{"formula": "2H-AlCuO₂", "case": "tellurium-on-copper substitution, 1/8 substitution", "xc": "PET-OMat-S (machine-learned potential)", "substitution energy E_sub [eV]": 0.7}
{"formula": "Zn₂Pd₃Hf₃", "sg": "P6₃/mcm, hexagonal", "case": "nickel-on-zinc substitution, 1/8 substitution", "xc": "r²SCAN+rVV10", "substitution energy E_sub [eV]": 0.7}
{"formula": "Al₃Ga₄N₇", "sg": "Cm, monoclinic", "case": "boron-on-gallium substitution (site 4 of 4), 1/8 substitution", "xc": "HSE06", "remark": "doubtful: it includes the strain energy of another functional's geometry", "substitution energy E_sub [eV]": 0.4}
{"formula": "4H-SnS₂", "case": "lithium-on-tin substitution, 1/8 substitution", "xc": "rVV10", "substitution energy E_sub [eV]": 2.0}
{"formula": "InPtMg₂Sr", "sg": "I4mm, tetragonal", "case": "mercury-on-indium substitution, 1/5 substitution", "xc": "PET-MAD-S 1.6 (machine-learned potential)", "substitution energy E_sub [eV]": -0.2}
{"formula": "2H-NbS2", "sg": "P63/mmc", "case": "Au substituting for Nb, 1 in 8", "xc": "r²SCAN+D3(BJ)", "substitution energy E_sub [eV]": 4.5}
{"formula": "Ga₄N₃As", "sg": "Pm, monoclinic", "case": "antimony-on-arsenic substitution, 1/4 substitution", "xc": "r²SCAN+rVV10", "substitution energy E_sub [eV]": 2.2}
{"formula": "Ga₅HfMg₂", "sg": "C2/m, monoclinic", "case": "silicon-on-gallium substitution (next to 8 Ga and 4 Hf), 1/20 substitution", "xc": "PBEsol", "remark": "doubtful", "substitution energy E_sub [eV]": 0.2}
{"formula": "PdTa", "sg": "P4/nmm, tetragonal", "case": "gallium-on-palladium substitution, 1/16 substitution", "xc": "MACE-MPA-0 (machine-learned potential)", "substitution energy E_sub [eV]": 0.4}
{"formula": "Zn₄Cd₃Te₇", "sg": "P1, triclinic", "case": "antimony-on-tellurium substitution (site 3 of 7), 1/14 substitution", "xc": "LDA", "remark": "doubtful: it includes the strain energy of another functional's geometry", "substitution energy E_sub [eV]": 1.4}
{"formula": "Al₂ZnO₄ spinel", "sg": "Fd-3m, cubic", "case": "zirconium-on-zinc substitution, 1/8 substitution", "xc": "HSE06", "remark": "doubtful: it includes the strain energy of another functional's geometry", "substitution energy E_sub [eV]": 2.2}
{"formula": "Zr6ZnN", "sg": "P-1", "case": "Hf substituting for Zr (13-fold site), 1 in 18", "xc": "optB88-vdW", "remark": "doubtful: it includes the strain energy of another functional's geometry", "substitution energy E_sub [eV]": 0.0}
{"formula": "InGa5P3As3", "sg": "P3m1", "case": "Zn substituting for In, 1 in 4", "xc": "MACE-MPA-0 (machine-learned potential)", "substitution energy E_sub [eV]": -0.3}
{"formula": "Sr₅Ge₂Si", "sg": "I4/mcm, tetragonal", "case": "gallium-on-silicon substitution, 1/4 substitution", "xc": "r²SCAN", "substitution energy E_sub [eV]": 0.4}
{"formula": "VTi₃Si₈", "sg": "C2, monoclinic", "case": "gallium-on-silicon substitution (site 5 of 6), 1/24 substitution", "xc": "PBEsol", "substitution energy E_sub [eV]": 0.0}
{"formula": "ordered GaP₀.₅Sb₀.₅", "sg": "P1, triclinic", "case": "cadmium-on-gallium substitution (site 4 of 6), 1/12 substitution", "xc": "HSE06", "remark": "doubtful: it includes the strain energy of another functional's geometry", "substitution energy E_sub [eV]": 1.3}